DFT results

gaseous RuH2 (name: ruthenium dihydride) was studied in B2GP-PLYP-D3(BJ)//ωB97X-D3(BJ) (remark: the singlet is spin-contaminated, so the true gap is probably about twice this), where its triplet-to-singlet electronic energy change equals 0.36 eV.

Within B2GP-PLYP-D3(BJ)//ωB97X-D3(BJ), gaseous ZrI⁻ (triplet, anion of: zirconium monoiodide) (remark: the singlet is spin-contaminated, so the true gap is probably about twice this; spin-contaminated) is found to have a triplet-to-singlet electronic energy change of 0.34 eV.